Calculations on scheelite-type lithium ytterbium tetrafluoride with DFT (r2SCAN) yield a magnetisation of 0.17 T.
With r²SCAN+rVV10, we obtain for Cs3PdS2 in R-3c a magnetisation of 0.050 T.
With r²SCAN+U, we obtain for CoLi2P4O12 in C2/c, monoclinic a magnetisation of 0.15 T.
With DFT (r2SCAN), we obtain for PuURb2O6 in Fm-3m, cubic a magnetisation of 0.29 T.
With DFT (r2SCAN), we obtain for CoFe15 in Pm-3m, cubic a magnetisation of 2.58 T and a spin polarisation at Fermi level of -65 %.
Calculations on Zn3Zr5 in I4/mcm, tetragonal with DFT (r2SCAN) yield a magnetisation of 0.23 T and a spin polarisation at Fermi level of -11 %.
Calculations on ordered VSe0.5S1.5 in Pm, monoclinic with r²SCAN+rVV10 yield a magnetisation of 0.22 T and a spin polarisation at Fermi level of 79 %.
With DFT (r2SCAN), we obtain for HfPuF6 in Fm-3m, cubic a magnetisation of 0.39 T and a spin polarisation at Fermi level of 91 %.
With r²SCAN+U, we obtain for PuMnPbO5 in C2/c, monoclinic a magnetisation of 0.64 T.
Calculations on PdNi4La in Cmmm, orthorhombic with DFT (r2SCAN) yield a magnetisation of 0.22 T and a spin polarisation at Fermi level of -60 %.
Calculations on Sc2Ni3Al9 in C2/c with DFT (r2SCAN) yield a magnetisation of 0.037 T and a spin polarisation at Fermi level of 26 %.
Calculations on PuFr2O2Br4 in P2_1/c, monoclinic with r²SCAN+U yield a magnetisation of 0.072 T.
Calculations on rock salt europous oxide with DFT (r2SCAN) yield a magnetisation of 2.53 T and a spin polarisation at Fermi level of 84 %. Measurements on EuO (Fm-3m) find a saturation magnetisation of 2.4 T (extrapolated to 0 K).
With DFT (r2SCAN), we obtain for CeLaSe2F2 in P4mm, tetragonal a magnetisation of 0.095 T.
Calculations on InCe3Na4S8 in R-3m, rhombohedral with DFT (r2SCAN) yield a magnetisation of 0.029 T and a spin polarisation at Fermi level of 23 %.
Calculations on SnGa2Ti5 in I4/mcm, tetragonal with DFT (r2SCAN) yield a magnetisation of 0.37 T and a spin polarisation at Fermi level of 4 %.
Calculations on EuRh(PO4)2 in C2/m with DFT (r2SCAN) yield a magnetisation of 0.025 T and a spin polarisation at Fermi level of -26 %.
With DFT (r2SCAN), we obtain for Co12Ca2P7 in P-6, hexagonal a magnetisation of 0.35 T and a spin polarisation at Fermi level of 45 %.
With DFT (r2SCAN), we obtain for Rh2Ta4N in Fd-3m, cubic a magnetisation of 0.18 T and a spin polarisation at Fermi level of 3 %.
Calculations on CsTl2U3S8 in Cm with r²SCAN+rVV10 yield a magnetisation of 0.13 T.
With DFT (r2SCAN), we obtain for Pt2Rb3O6 in R-3, rhombohedral a magnetisation of 0.058 T and a spin polarisation at Fermi level of -83 %.
With DFT (r2SCAN), we obtain for IrNi2 in Pnma, orthorhombic a magnetisation of 0.77 T and a spin polarisation at Fermi level of -42 %.
With r²SCAN+rVV10, we obtain for Sb3Br2F16 in C2/c, monoclinic a magnetisation of 0.035 T.
With r²SCAN+rVV10, we obtain for NpCs3O2Cl4 in C2/c, monoclinic a magnetisation of 0.074 T.
Calculations on ZnRhBa2 in R3m, rhombohedral with r²SCAN+rVV10 yield a magnetisation of 0.049 T and a spin polarisation at Fermi level of -10 %.
With DFT (r2SCAN), we obtain for Cs2RuF8 in C2/m a magnetisation of 0.19 T.
With DFT (r2SCAN), we obtain for NiCo4 in I4/m, tetragonal a magnetisation of 1.76 T and a spin polarisation at Fermi level of -71 %. In the lab, Ni0.2Co0.8 (alloy, hcp, P63/mmc) shows a saturation magnetisation of 1.635 T.
With DFT (r2SCAN), we obtain for Fe2V3N in P4_132, cubic a magnetisation of 0.83 T and a spin polarisation at Fermi level of 18 %.
With DFT (r2SCAN), we obtain for ordered Hf0.5Zr0.5Ta2 in F-43m, cubic a magnetisation of 0.18 T and a spin polarisation at Fermi level of -34 %.
Calculations on GaY6As2 in P-62m, hexagonal with r²SCAN+rVV10 yield a magnetisation of 0.31 T and a spin polarisation at Fermi level of -58 %.
With DFT (r2SCAN), we obtain for Pa(SO4)3 in P63/m a magnetisation of 0.054 T and a spin polarisation at Fermi level of -100 %.
With DFT (r2SCAN), we obtain for IrNi3 in Pnma, orthorhombic a magnetisation of 0.67 T and a spin polarisation at Fermi level of -53 %.